[r2SCAN on r2SCAN+rVV10 geometries] bare AlN(10-10), F atom (in F4Mo; bonded to Mo, and to Al of the surface; F-Mo 2.17 Å, F-surface Al 1.79 Å; one of 2 alike) of reacted MoF6 (split into F4Mo (on Al and N) and 2 × F (on Al)), coverage 1.08 per nm² (remark: other products may be lower): ground-state Bader charge of F = -0.78 e, full span of initial-state F 1s XPS shifts within the set of like atoms (highest − lowest) = 0.05 eV
[LAK] V_O in a TiN(001)/a-Al2O3/TiN(001) stack, 2.0 Å from the outermost electrode layer at interface 2, site with 2 Al + 1 Ti nearest neighbours, areal density 8.6×10¹³ cm⁻² (remark: one site in one model; not checked against measurements): ΔE for O scavenging from this site into an inner N site of the electrode, displaced N towards or into the interface (negative if favourable) = 5.63 eV
[ωB97M-V/SMD//B3LYP-D4] HF attack with H3O⁺ on the Ge-Ge bond of Ge(GeH3)2(OH)-GeH3 in aqueous solution (germanium cluster model), associative reaction path, 1 M etchant as a preformed complex, 3 added explicit waters (remark: this method missed its lab check): G_rel of the reactant complex (RC) at 25 °C, with the infinitely separated reactants set to zero = 7.5 kJ/mol, Gibbs free energy of the first intermediate (adduct) relative to the separated reactants at 25 °C = -1.9 kJ/mol, relative Gibbs energy of TS2 (Ge-Ge cleavage, 25 °C, separated reactants = 0) = 145.1 kJ/mol, Gibbs energy of the 2nd intermediate with respect to the infinitely separated reactants at 25 °C (bond ruptured, new group attached to the centre) = 133.1 kJ/mol, G(TS3, 2 H transfers) − ΣG(isolated reactants) at 25 °C = 138.5 kJ/mol, relative free energy of the product complex (PC) at 25 °C, with the sum of the isolated reactants set to zero = -4.3 kJ/mol
[r2SCAN+rVV10 on r2SCAN geometries] H-covered Si(110) (one H on each first-layer Si) after incorporating 3.2 HCl units per nm² of surface, recoil ejection of H from the surface, H atom 0.97 Å below the topmost atom, with 1 H-Si bond to the surface, recoil along the outward surface normal, 1.25 nm² cell, 0 K (remark: the same calculation in r2SCAN missed its lab check on differences between elements' cohesive energies): energy required to fully detach neutral H without re-optimisation of any atomic positions = 3.74 eV
[PBEsol on r2SCAN geometries] NNb (space group P-6m2), Ir interstitial (remark: not checked against measurements): E_sol(Ir) vs. bulk Ir = 11.38 eV
[r2SCAN on r2SCAN+rVV10 geometries] amorphous HfO2 surface with OH at an areal density of 6.7 nm⁻², I atom (bonded to Ti, and to Hf of the surface) of intact adsorbed TiI4, surface coverage 0.84 nm⁻² (remark: one small patch, and a learned potential made the glass): ground-state Bader charge of I = -0.55 e, final-state partial charge on I from Bader analysis, including the charge of the core hole = 0.05 e, increase in the adsorbate's Bader electron population with the core hole (an overestimate of the charge transfer) = 0.16
[HSE06 hybrid DFT] zinc-blende CdTe, complex of a substitutional Na impurity at the Cd site and a H interstitial, energetically preferred configuration in each charge state (remark: not checked against measurements): lowest principal elastic dipole moment at charge 0 (positive sign: defect expands the lattice) = 0.2 eV, second-largest principal component of the elastic dipole tensor for charge state 0 (positive if the defect expands the lattice) = 4.1 eV, elastic dipole tensor, max. principal value (q = 0, > 0 for expansion) = 4.1 eV
[rev-vdW-DF2//r2SCAN+rVV10] fluorinated (-111)-oriented slab of monoclinic ZrO2 with 18.0 × 10¹⁴ fluorine atoms per cm², reaction ZrBr2* + F* + HBr(g) → ZrBr3* + HF(g) at a top Zr atom (originally bonded to 6 F; already out on the surface, 6.4 Å from its lattice site), surface: rebuilt, cell area: 1.33 nm² (remark: not checked against measurements; the surface has many rebuilt forms, and lower ones may exist; the surface is metastable, as it has a lower form): reaction energy of ligand uptake = 0.26 eV
[r2SCAN + T-matrix and Boltzmann transport] bixbyite In2O3 (space group Ia-3), substitutional Mo impurity at the In site, C2-symmetric In site, q = +2, 1 unpaired electron(s), no free-carrier scattering, 1×10²⁰ cm⁻³ (remark: this method missed its lab check on dopants that give free carriers; the defect's scattering is probably a little low; leaves out scattering by the defect's spin or reorientation): relative decrease in lattice thermal conductivity κL at room temperature = 10 %, additional thermal resistivity at room temperature = 8.3 m K/kW
[HISS + transition-state theory with r2SCAN prefactors] oxygen vacancy in amorphous mixed In–Y oxide, metal ratio In:Y = 5:1, per-site values, averaged (remark: a learned potential made the glass; not checked against measurements; only 6 of 12 sites gave a value; in r2SCAN it would probably ionise first at most sites; a larger cell would probably lower r2SCAN's barrier at most sites): log₁₀ Γv (Γv in s⁻¹), minimum-barrier vacancy hop, charge 0, T = 100 °C = -6.0, log₁₀ Γv (Γv in s⁻¹), minimum-barrier vacancy hop, charge 0, T = 250 °C = -0.5, log₁₀ Γv (Γv in s⁻¹), minimum-barrier vacancy hop, charge 0, T = 400 °C = 2.6
[CCSD(T)//ωB97X-D3(BJ)] gas-phase dissociative ionization e⁻ + HfCp(OMe) → Hf(OMe) + Cp⁺ + 2 e⁻ (remark: not checked against measurements): thermochemical threshold Eth(0 K) = 12.67 eV
[rev-vdW-DF2] α-cristobalite SiO2(101) surface with 4.9 single silanol groups per nm², band of the antisymmetric C-H stretch of CH3 bonded to O (6 modes per cell) at the reacting site before the step O-Hf(OMe)3* + H2S → O-Hf(OMe)2(SH)* + MeOH (earlier: Hf(OMe)4 monomer binds at O-H and loses OMe as MeOH), lateral cell size 1.6 nm² (remark: such values missed their lab check in r2SCAN+rVV10): intensity-weighted average harmonic wavenumber = 2975 cm⁻¹
[r2SCAN meta-GGA] C (space group Fd-3m), substitutional Mg atom, μ_tot(q = -1) = 1 μB, μ_tot(q = -2) = 0 μB: ΔQ (-1/-2) = 0.19 amu^½ Å, max. atomic displacement, -1/-2 = 0.02 angstrom
[LAK on r2SCAN geometries] amorphous oxide with a metal composition of In:Ga:Zn = 1:4:1, Ga atom (with a share of the trapped electrons; neighbours O at 1.92 and 2.04 Å; nearest metal Zn at 2.68 Å; 2.22 Å from the defect) at an O vacancy holding one H (charge -1; as H on metal; the missing O was bonded to 1 In, 2 Ga and 1 Zn; nearest metals Zn at 2.1 Å, In at 2.2 Å, Ga at 2.2 Å, Ga at 2.8 Å and Zn at 3.1 Å) (remark: such values missed their lab check; a learned potential made the glass; it may ionize in a larger cell; metals trap two of the electrons, and in HSE06 such forms are almost never as stable as charge +1; the sign means little, as η is near 1): nuclear quadrupole coupling constant C_Q of ⁷¹Ga = 34.3 MHz, quadrupole asymmetry parameter η = 0.95
[HSE06 (partly with r2SCAN force constants) + T-matrix] zinc-blende BP (space group F-43m), interstitial O, neutral (remark: not checked against measurements; from a small supercell, whose images affect the defect strongly): lowest phonon scattering resonance frequency (sharp or broad) from phase-shift analysis = 3.8 THz
[rev-vdW-DF2] WF6 on θ = 0.25 ML O (fcc hollows, 2×2) on Pt(111), molecular adsorption, coverage 0.94 nm⁻² (remark: not checked against measurements): electronic adsorption energy ΔE_ads, exothermic negative = -0.29 eV
[RPBE//rev-vdW-DF2] Ru(CO)4* → Ru(CO)3* + CO* on Al/Ru-terminated RuAl(110) (remark: this method puts whole depositions too far uphill; a bond is so stretched that an adsorbate may be little more than its pieces; a ligand is bound by another atom than usual): ΔE_rxn (species adsorbed separately) = -0.12 eV
[ωB97M-V on a saddle from the learned potential OrbMol-v2] gas-phase proton-transfer reaction RhH(CO)4 + PH3 → Rh(PH2)(CO)4 + H2 (remark: not checked against measurements; DFT didn't confirm this saddle): electronic energy of the singlet transition state relative to the separated reactants = 327.1 kJ/mol
[HSE06 + transition-state theory with a kT/h prefactor] normal C-O bond close to the 4H-SiC(1-100)/SiO2 interface, 0.4 Å into the amorphous SiO2 from interface 1, total charge 0, reaction: C-O + HF → C-F + H-O (remark: one path at one site in one model; may include a change elsewhere in the stack; not checked against measurements): log10(kf/s⁻¹) with zero-point energy correction at 125 °C = -14.2, log10(kf/s⁻¹) with zero-point energy correction at 400 °C = -2.9, zero-point-corrected log10 of the reverse reaction rate in s⁻¹ at 125 °C = 0.9, zero-point-corrected log10 of the reverse reaction rate in s⁻¹ at 400 °C = 6.0
[r2SCAN meta-GGA] interstitial O near the SiO2/GaN(1-100) interface, 0.5 Å into the amorphous SiO2 from interface 1, bonded to 2 Si at charge 0, bonded to 2 Si at charge -2, Fermi level at the VBM of GaN, against O2 molecules (remark: one site in one model; the defect moves or rebonds away from this site; not converged with the cell's size; not checked against measurements): formation energy for a defect charge of -2 = 3.04 eV
[rev-vdW-DF2] Ir(CH2CHCH2)3 on the (111) surface of iridium precovered with 5.0 oxygen atoms per nm², simulation cell of 1.61 nm² in the surface plane: q_Bader(ads) = 0.30 e, adsorbate-induced work function change = -1.68 eV, maximum harmonic vibrational wavenumber of the adsorbate = 3108 cm⁻¹
[PBE0-D3(BJ) on r2SCAN+rVV10 geometries] borosilicate glass with four B to 15 Si (modelled as Si30B8O72), one HF molecule, at one cell's bottleneck, in a ring of 8 Si, 2 B and 10 O atoms, centred 2.1 Å from the nearest atom of the undisturbed glass, closest contact H to O 1.46 Å (remark: not checked against measurements; the glass is a bond-switching model): bottleneck energy of the easiest permeation path through the glass, relative to the permeant in vacuum = 0.25 eV, diffusion barrier (highest point on the lowest-barrier path through the glass, relative to the lowest-energy site) = 0.67 eV
[r2SCAN+rVV10] OH-terminated anatase TiO2(001) (4.7 terminal OH nm⁻²), F atom (bonded to Ti of the surface) of intact adsorbed ClF3, surface coverage 0.78 nm⁻² (remark: the real surface's full reconstruction is left out; partly dissociated, with a bond stretched by over 18%): length of the F-Ti bond to the substrate = 1.92 angstrom, height z (z = 0 at the top heavy atom of the adsorbate-free surface) = 0.3 angstrom
[r2SCAN+rVV10] a bilayer of H-MoSeTe (Se-Mo-Te from the bottom) with its upper layer shifted 1/6 of the cell's long diagonal from AbA AcA stacking, sites lettered from the bottom, anions in capitals, AbA BaB is at 1/3 (remark: not checked against measurements): stacking energy relative to AbA BaB = 52.78 meV per unit cell, perpendicular distance between facing atomic planes of neighbouring layers = 3.746 angstrom, Δφ (electrostatic potential in vacuum, above minus below) = 1448.4 mV